Computed values

formula  space group  functional  remark  result
C5H6N2O4  P-1  r2SCAN+D3(BJ)  doubtful  effective mass of electrons 2.97 m_0
Co4IrNiAl6  P4mm  DFT-PBEsol  -  E_form -0.7 eV/atom